First-principles data

A (0001) slab of Ta-Co compound TaCo<sub>3</sub> (about 10 Å thick) was studied in PBEsol, where its density of states within about 0.2 eV of the Fermi level equals 0.914 states/eV per atom, its spin polarisation near the Fermi level equals -56.64 % and its largest spin moment on one atom equals 1.075 μB.
Within r2SCAN, a (100)-oriented surface of TiNiSi<sub>2</sub> (titanium nickel silicide) (space group Pmn2<sub>1</sub>, no. 31) (9.5 Å film) is found to have a density of states within about 0.2 eV of the Fermi level of 0.445 states/eV per atom.
the Na-Sn compound NaSn<sub>2</sub> (space group Fmmm, no. 69) was studied in LDA, where its density of states within about 0.2 eV of the Fermi level equals 0.426 states/eV per atom and its mean Fermi velocity equals 9.255 10⁵ m/s.
Within r2SCAN, the (010) surface of WSiGe (space group Cmmm) (15.9 Å film) is found to have a density of states within about 0.2 eV of the Fermi level of 0.294 states/eV per atom.
A (001)-oriented surface of W-Mo compound W<sub>2</sub>Mo (space group I4/mmm, no. 139) (9.4 Å film) was studied in WC, where its density of states within about 0.2 eV of the Fermi level equals 1.020 states/eV per atom.
Within PBEsol, a (010)-oriented surface of GeIrNiSi (space group Pmc2<sub>1</sub>, no. 26) (11.8 Å film) (remark: doubtful) is found to have a density of states within about 0.2 eV of the Fermi level of 0.338 states/eV per atom.
A (11-20)-oriented surface of ordered Hf<sub>0.5</sub>Ti<sub>0.5</sub>N (space group P-6m2, no. 187) (7.6 Å film) was studied in PBEsol, where its density of states within about 0.2 eV of the Fermi level equals 0.613 states/eV per atom.
Within LDA, ordered Sn<sub>0.5</sub>Ge<sub>0.5</sub> (space group R-3m, no. 166) (remark: doubtful) is found to have a density of states within about 0.2 eV of the Fermi level of 0.023 states/eV per atom.
A (110)-oriented surface of Mn-Co-Pd-Ni compound MnCoPdNi (space group Pmm2, no. 25) (6.3 Å film) was studied in PBE, where its density of states within about 0.2 eV of the Fermi level equals 0.892 states/eV per atom, its spin polarisation near the Fermi level equals -66.49 % and its largest spin moment on one atom equals 3.961 μB.
Within PBE, a (111)-oriented surface of Cu3Au-type HfRh<sub>3</sub> (9.1 Å film) is found to have a density of states within about 0.2 eV of the Fermi level of 1.035 states/eV per atom.
Within LDA, a (110) slab of Ga-Cu compound Ga<sub>2</sub>Cu (about 10 Å thick) is found to have a density of states within about 0.2 eV of the Fermi level of 0.347 states/eV per atom.
the Co-Fe compound CoFe (space group Pm-3m, no. 221) was studied in PBEsol, where its density of states within about 0.2 eV of the Fermi level equals 0.753 states/eV per atom, its mean Fermi velocity equals 3.319 10⁵ m/s, its spin polarisation near the Fermi level equals -64.67 % and its largest spin moment on one atom equals 2.683 μB. In the lab, it shows an ordered moment of 2.9 μB (for Fe, ordered alloy, neutron diffraction and magnetometer).